First-principles data

Task: estimate the GGA-PBEsol result for ordered Ta2.5Nb2.5N6 [P321] (remark: doubtful).
Answer: density of states within about 0.4 eV of the Fermi level 0.282 states/eV per atom

Q: What does GGA-PBEsol give for B2 VMn (shear strain of +5.4% between the [001] and [110] directions) (remark: doubtful)?
A: The density of states within about 0.2 eV of the Fermi level is 0.364 states/eV per atom.

Task: estimate the GGA-PBEsol result for Ba2SnTiO6 [P4/mmm] (under an applied pressure of 6 GPa) (remark: doubtful).
Answer: electron effective mass 0.63 m_e

Q: What does GGA-PBE give for Tl2Ga2SeTe3 [Pma2]?
A: The formation energy is -0.41 eV/atom.

Task: estimate the GGA-PBEsol result for Pb2SnNb3O9 [P-3m1] ((0001)-plane biaxial strain: +1.6%, cell clamped out of plane).
Answer: theoretical band gap 0.00 eV

Q: What does WC give for Si2C3 [I-4m2] (+2.4% uniaxial strain along [001])?
A: The theoretical smallest direct gap is 1.640 eV.

Task: estimate the GGA-PBE result for rock-salt mercury(II) telluride [Fm-3m].
Answer: density of states within about 0.2 eV of the Fermi level 0.609 states/eV per atom and mean Fermi velocity 7.887 10⁵ m/s

Q: What does optB88-vdW give for rock-salt lead monotelluride?
A: The theoretical smallest direct gap is 0.838 eV.
In experiments on it, the smallest direct gap is 0.32 eV (rocksalt, 300 K, direct).

Task: estimate the PBE+U result for CuV2O5 [Cmcm].
Answer: lattice constant a 3.631 Å, lattice constant b 10.23 Å and lattice constant c 11.59 Å

Task: estimate the r²SCAN result for ScRuP [P-62m] (ε_biax = +2% in the (0001) plane).
Answer: theoretical band gap 0.00 eV

Task: estimate the vdW-DF-cx result for AgCu2In [P3m1].
Answer: volume 16.0 Å³/atom

Task: estimate the GGA-PBE result for Ga3As2Sb [P3m1] (ε_biax = +2% in the (0001) plane).
Answer: lattice constant a 4.265 Å, lattice constant c 20.30 Å, density 4.993 g/cm³, mean distance to the nearest neighbour 2.531 Å, shortest distance from Sb to its first shell of neighbours 2.644 Å and longest distance from Sb to its first shell of neighbours 2.694 Å